DFT results

BaCaMn2Bi4 in P4mm, -1% biaxial strain in the (100) plane by PBEsol (remark: not the ground state) -> net magnetization 1.0 μ_B/atom
VCrCl₆, two-dimensional crystal, uniaxial ΔL/L_0 = -1% along the in-plane direction orthogonal to a shortest lattice vector by PBEsol -> electron affinity χ 5.8 eV
PbHgSSe in R3m, #160 by PBEsol -> computed direct gap E_g,dir 0.794 eV
ordered Sn₀.₃₇₅Ge₀.₆₂₅S₀.₅Se₀.₅, two-dimensional crystal by PBEsol -> a-axis length 3.910 angstrom, lattice parameter b 8.381 angstrom, mean NN distance 2.512 angstrom, separation of the outermost nuclei along the surface normal 8.169 angstrom, shortest S–X distance (X in the first shell) 2.387 angstrom, largest S–ligand distance in the first coordination shell 2.699 angstrom
SiC in P6₃/mmc, #194 by PBE (remark: doubtful) -> total-energy difference E − E_Pm -57.47 meV/atom
high quartz (SiO₂) by PBEsol -> a-axis length 5.083 angstrom, lattice constant c 5.563 angstrom, calculated density 2.404 g/cm3, mean NN distance 1.617 angstrom, shortest Si–X distance (X in the first shell) 1.617 angstrom, largest Si–ligand distance in the first coordination shell 1.617 angstrom; vs observed: a = 5.01, c = 5.47 Å (β-quartz), density = 2.533 g/cm³ (β-quartz)
ordered In₀.₂₅Ga₀.₇₅Se₀.₇₅S₀.₂₅ in P3m1, #156, P = 6 GPa by GW (G0W0@PBEsol) -> computed direct gap E_g,dir 1.573 eV
MnFe₅Se₆ in P3̄m1, #164, +1.2% biaxial strain parallel to (0001) by LDA -> a-axis length 3.525 angstrom, lattice constant c 15.35 angstrom, calculated density 8.119 g/cm3, mean NN distance 2.389 angstrom, shortest Se–X distance (X in the first shell) 2.374 angstrom, largest Se–ligand distance in the first coordination shell 2.488 angstrom
rhombohedral FeF₃ in R3̄c, #167, applied [112̄0]–[11̄00] shear of +3.38% by PBE -> net magnetization 0.0 μ_B/atom
WMo3Se2Te6 in P3m1, +3% uniaxial strain along [1-100] by vdW-DF-C09 -> computed direct gap E_g,dir 0.579 eV
Al₃As₂Sb in P3m1, #156 by r2SCAN -> reciprocal of the direction-averaged inverse hole effective mass 0.257 m0
ordered Sn₀.₁₂₅Si₀.₈₇₅C in R3m, #160, +1% biaxial strain parallel to (0001) by PBE -> reciprocal of the direction-averaged inverse hole effective mass 0.626 m0, ΔE vs. the undeformed cell 3.464 meV/atom, mean biaxial stress (tension positive) 4.954 GPa